{"compound": "Nb₂CoAl₃", "system": "slab cut parallel to the (101̄0) plane, approximately 13 Å thick, indexed in the ordered unit cell, with Ti on the outermost Al sites", "method": "r2SCAN meta-GGA", "computed energy band gap [eV]": 0.00}
{"compound": "Ag4TeSe5", "space_group": "I4/m", "method": "HSE06 hybrid DFT", "computed energy band gap [eV]": 0.00}
{"compound": "chalcopyrite CuGaTe2", "space_group": "I-42d", "method": "DFT-LDA", "computed energy band gap [eV]": 0.22, "experiment": "band gap = 1.2 eV (chalcopyrite, 300 K)"}
{"compound": "BaPt4Si4", "space_group": "I4/m", "system": "(100) surface, 8.4 Å film", "method": "HSE06 hybrid DFT", "computed energy band gap [eV]": 0.00}
{"compound": "stannite Ag₂CdGeSe₄(100) slab", "system": "thickness t = 8.8 Å", "method": "r2SCAN meta-GGA", "computed energy band gap [eV]": 0.75}
{"compound": "RhPt₂Pd₈(001) slab", "space_group": "C2/m, #12", "system": "thickness t = 17.7 Å", "method": "r2SCAN meta-GGA", "computed energy band gap [eV]": 0.00}
{"compound": "TaSnPtS₆", "space_group": "Cm, #8", "system": "2D sheet, 1-layer slab", "method": "SOGGA", "computed energy band gap [eV]": 0.00}
{"compound": "K₂RuCl₄Br₂", "space_group": "I4/mmm, #139", "method": "DFT-LDA", "computed energy band gap [eV]": 0.00}
{"compound": "Y₃Pd₂(100) slab", "space_group": "P4/mbm, #127", "system": "thickness t = 7.7 Å", "method": "r2SCAN+D3(BJ)", "computed energy band gap [eV]": 0.00}
{"compound": "Hf₂Zr₃C₂N₃(001) slab", "space_group": "I4/mmm, #139", "system": "thickness t = 11.4 Å", "method": "HSE06 hybrid DFT", "computed energy band gap [eV]": 0.00}
{"compound": "Mg2Pt3Al", "space_group": "Cmmm", "method": "DFT-LDA", "computed energy band gap [eV]": 0.00}
{"compound": "Y₂Fe₃Si(101̄0) slab", "space_group": "P6₃/mmc, #194", "system": "thickness t = 13.2 Å", "method": "HSE06 hybrid DFT", "computed energy band gap [eV]": 0.00}
{"compound": "Mg₅In₄Al(101) slab", "space_group": "P4/mmm, #123", "system": "thickness t = 9.4 Å", "method": "MS-PBEl", "computed energy band gap [eV]": 0.00}
{"compound": "Nb₂Ir₂In(100) slab", "space_group": "P4/mbm, #127", "system": "thickness t = 11.5 Å", "method": "HSE06 hybrid DFT", "computed energy band gap [eV]": 0.00}
{"compound": "Sc₂Pt₄AlGe", "space_group": "Amm2, #38", "method": "DFT (PBEsol)", "computed energy band gap [eV]": 0.00}
{"compound": "MoRh₃Al₂(110) slab", "space_group": "P4/mmm, #123", "system": "thickness t = 6.1 Å", "method": "r2SCAN+rVV10", "computed energy band gap [eV]": 0.00}
{"compound": "Ba₂GeO₂Te₂", "space_group": "P2₁/m, #11", "method": "HSE12s", "computed energy band gap [eV]": 1.46}
{"compound": "La6AgGa", "space_group": "I4/mmm", "system": "(100) surface, 13.3 Å film", "method": "HSE06 hybrid DFT", "computed energy band gap [eV]": 0.00}
{"compound": "SrPd₄Si₄", "system": "slab cut parallel to the (100) plane, thickness ≈ 8 Å, indices referred to the ordered cell", "method": "optB86b-vdW", "computed energy band gap [eV]": 0.00}
{"compound": "TaMn₂Si(110) slab", "space_group": "Fm3̄m, #225", "system": "thickness t = 8.2 Å", "method": "HISS", "computed energy band gap [eV]": 0.00}
{"compound": "TaCrAlC", "space_group": "P-6m2", "system": "(11-20) surface, 4.5 Å film", "method": "DFT (PBEsol)", "computed energy band gap [eV]": 0.00}
{"compound": "YScPt(101̄0) slab", "space_group": "P6̄2m, #189", "system": "thickness t = 6.1 Å", "method": "HSE06 hybrid DFT", "computed energy band gap [eV]": 0.00}
{"compound": "titanium dibromide", "space_group": "Cm, #8", "method": "DD-r2SCANH", "computed energy band gap [eV]": 1.12}
{"compound": "Hf2PSe2", "space_group": "R-3m", "system": "sheet, 1 layer", "method": "HSE06+D3(BJ)", "computed energy band gap [eV]": 0.00}
{"compound": "Y3AuZn2", "space_group": "P4/mmm", "system": "(110) surface, 7.5 Å film", "method": "r2SCAN meta-GGA", "computed energy band gap [eV]": 0.00}
{"compound": "CaMg2Ir", "space_group": "Cmcm", "method": "HSE06 hybrid DFT", "computed energy band gap [eV]": 0.00}
{"compound": "Y₃GeTe₂(112̄0) slab", "space_group": "P3̄m1, #164", "system": "thickness t = 8.5 Å", "method": "DFT-LDA", "computed energy band gap [eV]": 0.00}
{"compound": "FeNi2", "space_group": "Cmcm", "system": "(001) surface, 7.0 Å film", "method": "HISS", "computed energy band gap [eV]": 0.00}
{"compound": "ScNi", "system": "slab cut parallel to the (110) plane, thickness ≈ 9 Å, Pd substituted for the outermost Ni", "method": "HSE06 hybrid DFT", "computed energy band gap [eV]": 0.00}
{"compound": "TaOI₂", "space_group": "C2/m, #12", "system": "2D sheet, 1-layer slab", "method": "HISS", "computed energy band gap [eV]": 2.22}
{"compound": "Pt4ZnAl3", "space_group": "I4/mmm", "method": "DFT (PBEsol)", "computed energy band gap [eV]": 0.00}
{"compound": "Na₄Al₂Sc₂Te₃Se₅", "space_group": "Cm, #8", "method": "HSE06 hybrid DFT", "computed energy band gap [eV]": 1.08}